Calculated properties

vulcanite (CuTe), nanosheet, 1 ML by PBE+D3(BJ) → average distance from each atom to its closest neighbor 2.590 Å, geometric thickness (center to center of the outermost atoms) 3.946 Å, lattice parameter a 3.198 Å, cell length b 3.912 Å
CuPt (P4mm), (1 1 0) face, d$_{slab}$ = 3.9 Å by LDA → average distance from each atom to its closest neighbor 2.476 Å, film thickness measured between the outermost atomic centers 2.331 Å, smallest interatomic separation 2.402 Å
ordered In$_{0.4}$Al$_{0.6}$As (R3m), (11-20) face, d$_{slab}$ = 6.2 Å by GGA-PBEsol → average distance from each atom to its closest neighbor 2.500 Å, film thickness measured between the outermost atomic centers 4.892 Å, smallest interatomic separation 2.428 Å
NiMo, (110) thin film, around 11 Å thick, {100} surface in the parent cubic setting, substitutional Co on the outermost Ni sites by GGA-PBEsol → average distance from each atom to its closest neighbor 2.512 Å, geometric thickness (center to center of the outermost atoms) 9.146 Å, shortest interatomic distance between a substituted site and the remainder of the film 2.446 Å